Simulation summary

Formula & Symmetry & System & Method & Remark & Result & lab value \\
\hline
CsAgPSe3 & P21/c & neutral Li interstitial, 24-atom cell, from the pure elements & DFT-PBEsol & - & defect formation energy -0.24 eV & - \\
C5Ti8 & No. 166 & substitutional chlorine impurity at the carbon site (Cl_C) (site 2 of 3), x_Cl = 20% & WC & - & electronic DOS in a window of about ±0.4 eV centered on the Fermi energy 0.532 states/eV per atom & - \\
Co13Ni3 & No. 38 & - & DFT-r2SCAN & - & lattice constant a 4.932 angstrom; b lattice parameter 8.015 angstrom; lattice parameter c 8.595 angstrom & - \\
Ag3AsS4 (silver tetrathioarsenate) & No. 31 & (100)-oriented surface, thickness t = 15.5 Å & PET-OMat-S (machine-learned potential) & - & surface energy σ 0.21 J m-2 & - \\
RbO8 & C2/m & neutral O vacancy (3-fold site), 36-atom cell & DFT-PBEsol & - & average outward displacement of the defect's nearest neighbors 0.041 angstrom; largest displacement of a host atom 0.395 angstrom & - \\
SSe2Y2 (010) surface & No. 71 & thickness t = 5.6 Å & DFT-PBEsol & - & conduction band minimum below the vacuum level 4.06 eV & - \\
PbO2 & Pnma & (001) surface, 5.6 Å film & DFT-r2SCAN & - & valence band maximum below the vacuum level 7.52 eV & - \\
InAu2Sb & Cm & - & BLYP & doubtful & electronic DOS in a window of about ±0.4 eV centered on the Fermi energy 0.352 states/eV per atom & - \\
CuS3SnY & No. 40 & substitutional magnesium impurity at the copper site (Mg_Cu), substituted fraction x = 1/6 & DFT-PBEsol & - & substitutional energy -0.25 eV & - \\
In2RuY6 & No. 157 & substitutional tin impurity at the indium site (Sn_In), substituted fraction x = 1/6 & DFT-HSE06 & doubtful: the cells may differ in a second way, such as a distortion that only some of them made, so their differences needn't come from the stated change & electronic DOS in a window of about ±0.4 eV centered on the Fermi energy 0.772 states/eV per atom & - \\
RuV2 & No. 164 & - & DFT-PBEsol & without LO-TO splitting & highest-frequency Γ mode without LO–TO splitting 289 cm⁻¹ & - \\
Al3Ga2In2N7 & No. 8 & substitutional germanium impurity at the aluminum site (Ge_Al) (site 3 of 3), substituted fraction x = 1/6 & r²SCAN+D3(BJ)-ATM & - & substitutional energy 4.08 eV & - \\
wurtzite carborundum & - & substitutional lead impurity at the silicon site (Pb_Si), x_Pb = 6.25% & DSH & - & calculated maximum bandgap in the neighbourhood of the Fermi energy 3.503 eV; calculated HOMO-LUMO gap 3.503 eV & undoped SiC (2H, P63mc): band gap 3.3 eV \\
BaInTeO6 & P312 & neutral O vacancy, 27-atom cell, from the pure elements & DFT-HSE06 & doubtful: it includes the strain energy of another functional's geometry & defect formation energy -2.62 eV & - \\
CoCu2Al & - & (11-20) film, about 8 Å thick & DFT-r2SCAN & - & magnetization M 0.40 μB per atom & - \\
FeGeMg2Rh4 & No. 123 & neutral iron on the magnesium site (Fe_Mg) (site 2 of 2), supercell of 32 atoms & DFT-r2SCAN & - & electronic DOS in a window of about ±0.4 eV centered on the Fermi energy 0.259 states/eV per atom; spin polarisation near the Fermi level -17.06 %; net μ_spin per cell 23.27 μB; largest on-site spin moment 3.548 μB & - \\
Ga9Mn2Zn & No. 1 & middle one of the dopant pairs & CHGNet 0.3.0 (machine-learned potential) & - & E_int of the pair (< 0 for attraction) 0.018 eV & - \\
ordered Zr0.5Ti2.5Co2Si3 & No. 38 & - & DFT-r2SCAN & - & V/N 13.8 Å³ per atom & - \\
FeLaSn3 (100) surface & No. 107 & thickness t = 4.7 Å & DFT-PBEsol & - & work function φ 4.06 eV & - \\
CsAuSe3 & C2/c & (001) surface, 3.5 Å film & DFT-r2SCAN & - & valence band maximum below the vacuum level 5.05 eV & - \\
Fe4Pd2Pt3 & No. 12 & - & BEEF-vdW & - & magnetization M 1.53 μB per atom & - \\
Ta3V2Mo3 & Immm & (010) surface, 11.2 Å film & r²SCAN+SOC & - & work function φ 4.76 eV & - \\
AlAuLu & No. 157 & substitutional hafnium impurity at the lutetium site (Hf_Lu), substituted fraction x = 1/9 & HISS & - & electronic DOS in a window of about ±0.4 eV centered on the Fermi energy 0.345 states/eV per atom & - \\
CdO (cadmium(II) oxide) & No. 59 & neutral vacant cadmium site (Va_Cd) (site 1 of 2), 24-atom supercell, Cd-rich conditions & DFT-HSE06 & doubtful: it includes the strain energy of another functional's geometry & defect formation energy 5.58 eV & - \\
Ra2LuMoO6 & Fm-3m & (110) surface, 5.9 Å film & DFT-r2SCAN & - & surface energy σ 1.27 J m-2 & - \\
Ga2La5 & No. 15 & - & DFT-r2SCAN & - & V/N 31.1 Å³ per atom & - \\
NiO2 (nickel(IV) oxide) & - & substitutional sulfur impurity at the oxygen site (S_O) in a sheet, substituted fraction x = 1/24 & DFT-r2SCAN & doubtful & valence band maximum below the vacuum level 8.22 eV & - \\
CuSO4 & P21/m & - & HISS & not the ground state & average electron effective mass 3.62 m_e & - \\
BaCo2F6 (11-20) surface & No. 162 & thickness t = 10.6 Å & HISS & - & largest on-site spin moment 2.741 μB & - \\
CuBS2 & I-42d & As substituting for Cu, 1 in 10 & DFT-PBEsol & - & substitutional energy 3.75 eV & - \\
Co7Rh3 (010) surface & No. 38 & thickness t = 12.8 Å & DFT-r2SCAN & - & surface energy σ 2.29 J m-2 & - \\
AlB2-type yttrium disilicide & - & - & optB88-vdW & - & electronic DOS in a window of about ±0.4 eV centered on the Fermi energy 0.529 states/eV per atom & - \\